bixbyite In$_2$O$_3$ (No. 206), substitutional beryllium on the indium site ($\mathrm{Be_{In}}$), C2-symmetric In site, charge -1, Be relaxed off the site, no free-carrier scattering | HSE06 (partly with r2SCAN force constants) + T-matrix and Boltzmann transport (remark: the same calculation in r2SCAN missed its lab check on dopants that give free carriers; the defect's scattering is probably a little low) | threshold defect concentration (lowering the lattice thermal conductivity at 300 K by 10%) 6.1e+19 cm⁻³
amorphous HfO$_2$ with 6.7×10¹⁴ F atoms/cm², reaction Hf* + 4 F* + SiH4(g) → Hf vacancy + HfHF3(g) + SiH3F(g) at a top Hf atom (originally bonded to 5 F and 1 O), 1.19 nm² cell | RPBE//r2SCAN+rVV10 (remark: r2SCAN+rVV10 missed its lab check on which materials etch; one patch of a glass that a learned potential made; the surface is metastable, as it has a lower form) | overall reaction energy per atom removed 2.53 eV
the gas-phase reaction Sn(C5Me5)2 → Sn(C5Me5) + C5Me5 | a collision-limit estimate on r2SCAN-D4//PBE0-D3(BJ) (remark: not checked against measurements) | log10 of an upper bound on the high-pressure rate constant in s⁻¹ (200 °C) -3.0 | log10 of an upper bound on the high-pressure rate constant in s⁻¹ (300 °C) 1.2 | log10 of an upper bound on the high-pressure rate constant in s⁻¹ (400 °C) 4.1
amorphous In-Zn mixed oxide with a molar In-to-Zn ratio of 1:1, O atom (bonded to 4 In; 3.59 Å from the defect) at an O vacancy (charge +2; the missing O was bonded to 3 In; nearest metals In at 1.9 Å, In at 2.1 Å, In at 2.6 Å, Zn at 2.9 Å and Zn at 3.3 Å) | r2SCAN (remark: such values missed their lab check; a learned potential made the glass) | quadrupole coupling C_Q of ¹⁷O -2.49 MHz | field-gradient asymmetry η 0.60
amorphous InGaZnO4 of low density (5.53 g/cm³), O atom (bonded to 1 Ga and 2 Zn; 3.81 Å from the defect) at an O vacancy (charge +2; the missing O was bonded to 1 In, 2 Ga and 1 Zn; nearest metals Ga at 2.1 Å, Ga at 2.2 Å, In at 2.5 Å, Zn at 2.8 Å and Ga at 3.7 Å) | r2SCAN (remark: not checked against measurements; a learned potential made the glass; without the cell's charged background, about 0.2 eV higher per unit of positive charge; with the core hole its sign may differ) | initial-state O 1s binding-energy shift (relative to its element's mean in the defect-free film) -0.39 eV | initial-state O 1s binding-energy shift (relative to the same atom without the defect) 0.19 eV
clean c-TaN(100) with a distorted structure, surface Ta atom (bonded to 5 N, and to O of the adsorbate; 0.1 Å below the adsorbate-free surface's top heavy atom) beside reacted N2O (split into N2 (on Ta) and O (on Ta)), coverage 0.65 per nm² | PBEsol ΔSCF on r2SCAN+rVV10 geometries (remark: its lab check passed, but had no case like this; the thin slab distorts; the surface is metastable, as it has a lower form; the slab is probably too thin, so it may be 0.4 eV off; other products may be lower) | core-level Ta 4f7/2 binding-energy shift (relative to the substrate's own line) 0.46 eV
one W atom on free-standing pristine monolayer h-BN, at 4% biaxial tension | r2SCAN+rVV10 (remark: this method missed its lab check) | binding energy (at its deepest site, against the free atom, positive if bound) 0.42 eV | energy relative to the free atom (at the transition state for passing through) 2.78 eV | energy relative to bulk W (at its deepest site) 7.94 eV | energy relative to bulk W (at the transition state for passing through) 11.14 eV
CrO(g) + e⁻ → Cr⁻(g) + O(g) | ωB97M-V//ωB97X-D3(BJ) (remark: not checked against measurements) | thermochemical threshold energy at 0 K 3.65 eV
interstitial H at the coincidence interface of Al3Sc(111) with Ti-terminated TiN(111), one solute atom per 0.87 nm², matched at 1:4 surface cells, rotated by 0°, TiN strained by -3.4% and -3.4% | r2SCAN (remark: not checked against measurements; an idealized interface, with no sites tried inside the TiN) | segregation energy from an interstitial site in bulk Al3Sc (negative if bound) (most stable site) -1.42 eV
bare (0001)-oriented α-Al$_2$O$_3$ substrate, ordered monolayer of the sulfonic acid C8H18O3S (R-SO3H → RSO3* + H*, R = octyl, H* on a surface anion), 5.11 molecules per nm², 1 per cell | r2SCAN+rVV10 on rev-vdW-DF2 geometries (remark: not checked against measurements) | reaction energy per molecule (from the uncoated surface and the gas, negative if favourable) -3.19 eV
O vacancy near the interface of SiO$_2$ on Si$_{0.75}$Ge$_{0.25}$(110) at the in-plane lattice constant of Si, 4.7 Å into the amorphous SiO2 from interface 2, at a site bonded to 2 Si | TASK (remark: one site in one model; the same calculation in HSE06 missed its lab check) | effective correlation energy U (charge +1) -3.14 eV
pristine W(100), one impact of a neutral 15 eV He atom, incident along the normal, on a line that passes 0.55 Å from W at the top and 1.49 Å from W 1.5 Å below the top, slab at 0 K, depths below the host's highest atom, negative above it | r2SCAN molecular dynamics (remark: one trajectory, not a mean) | gain in potential energy (at 0.5 fs) 0.03 eV | gain in potential energy (at 2.9 fs) 0.10 eV | gain in potential energy (at 5.3 fs) 0.27 eV | gain in potential energy (at 7.8 fs) 1.28 eV | gain in potential energy (at 11 fs) 11.92 eV | gain in potential energy (at 11.5 fs) 10.39 eV
atomic Ti adsorbed on Si/Ti-terminated Ti5Si3(0001) | r2SCAN+rVV10//rev-vdW-DF2 (remark: the same calculation in rev-vdW-DF2 missed its lab check; run without spin, with rev-vdW-DF2's change with spin added) | formation energy (against Ti(s)) 0.03 eV
Mg_Si defect 0.6 Å beneath the Ni-terminated (100) surface of δ-Ni$_2$Si, axes b < a < c | r2SCAN+rVV10 on rescaled rev-vdW-DF2 geometries (remark: the same calculation in rev-vdW-DF2 missed its lab check on pure metals; the clean slab may be magnetic) | substitution energy (Mg taken from solid Mg, Si returned to solid Si) 1.60 eV
Ruddlesden–Popper (RP) compound Sr$_3$Ti$_2$O$_7$, (001) film clamped to the lattice of SrRuO3, space group I4/mmm, the ideal Ruddlesden-Popper cell's axes a ≤ b | PBEsol (remark: the same calculation in PBEsol on the r2SCAN+rVV10 structure missed its lab check) | optical permittivity along a 5.52 | optical permittivity along b 5.52 | optical permittivity along c 5.27
ion-pair production in the gas phase (e + ScCl$_3$(NH$_3$) → NH$_3$⁺ + ScCl$_3$⁻ + e) | PBE0-D3(BJ)//ωB97X-D3(BJ) (remark: not checked against measurements) | thermochemical threshold energy at 0 K 9.72 eV
single In-for-Ni substitution 0.3 Å under the mixed Ni–Si termination of NiSi(111), axes b < a < c, In relaxes off the site | rev-vdW-DF2 (remark: this method missed its lab check on pure metals; metastable, as the impurity lies lower away from the site) | substitution energy (In taken from gaseous InH3 minus 3/2 H2, Ni returned to ferromagnetic solid Ni) -1.21 eV
gaseous TaMeCl⁻, triplet, anion of: chloro(methyl)tantalum | ωB97M-V//ωB97X-D3(BJ) (remark: the singlet is spin-contaminated, so the true gap is probably about twice this; a ground state's spin is unsure) | electronic energy of the singlet relative to the triplet 0.32 eV
monoclinic Ga$_2$O$_3$, substitutional arsenic on the oxygen site ($\mathrm{As_{O}}$), charge 0, spin 1/2, on the O site with 3 Ga at a mean 1.91 Å, about Cs symmetry, nucleus: Ga with 3 O at 1.83 to 1.84 Å and 1 As at 2.26 Å, 2.26 Å from the atom with the most spin | PBEsol on HSE06 geometries (remark: this charge is never the stable one) | quadrupole coupling eQVzz/h of ⁶⁹Ga -5.90 MHz | net spin on the atom (in its Voronoi cell) 0.011 electrons
amorphous In-Ga-Zn-O (In:Ga:Zn = 2:1:1), O atom (bonded to 2 In, 1 Ga and 1 Zn at 1.91 to 2.53 Å), defect-free, quenched sample 1 | r2SCAN with semicore states (remark: such values missed their lab check; a learned potential made the glass) | quadrupole coupling C_Q of ¹⁷O 4.43 MHz
hexagonal La$_2$O$_3$ (No. 164), substitutional carbon on the lanthanum site ($\mathrm{C_{La}}$), charge +3, spin 1, about C1 symmetry, nucleus: O with 5 La at 2.58 to 2.81 Å and 3 O at 2.73 to 2.92 Å, 4.26 Å from the atom with the most spin | DD-PBE0 on HSE06 geometries (remark: a lower, rearranged state exists; not fully relaxed) | isotropic ¹⁷O hyperfine coupling a -21.1 MHz | axial ¹⁷O hyperfine coupling b (A∥ = a + 2b) -63.4 MHz | quadrupole coupling eQVzz/h of ¹⁷O -15.5 MHz | net spin on the atom (in its Voronoi cell) 0.880 electrons
1,3-CHD* → cyclo[CH$_2$CHCHCHCHCH]* + H* on the Mo(110) surface, chd: 1,3-cyclohexadiene | rev-vdW-DF2 | C-H distance in the transition state (breaking bond) 1.52 Å | magnitude of the transition state's imaginary frequency (rigid slab) 928 cm-1 | net Bader charge on the adsorbate in the transition state -1.18 e | zero-point correction to the forward barrier -0.13 eV
free pair of neutral potassium and bismuth atoms, lowest electronic state found | scalar-relativistic r2SCAN | highest occupied orbital energy (0.3 Å apart) -4.45 eV | highest occupied orbital energy (0.35 Å apart) -4.38 eV | highest occupied orbital energy (0.4 Å apart) -3.42 eV | highest occupied orbital energy (0.45 Å apart) -2.91 eV | highest occupied orbital energy (0.5 Å apart) -2.93 eV | highest occupied orbital energy (0.6 Å apart) -3.18 eV
sublimation In3(C2H6Sb)3(Me)6(s) → In3(C2H6Sb)3(Me)6(g) (C2H6Sb has SMILES [CH3][Sb-][CH3]), molecular crystal, space group P21/c, 4 formula units per primitive cell | r2SCAN-D4//rev-vdW-DF2 (remark: the same calculation in rev-vdW-DF2 missed its lab check on differences between like compounds) | static sublimation energy (no vibrations) 145.8 kJ/mol | sublimation enthalpy at 298 K 141.7 kJ/mol | D4 dispersion part of the static sublimation energy 97.5 kJ/mol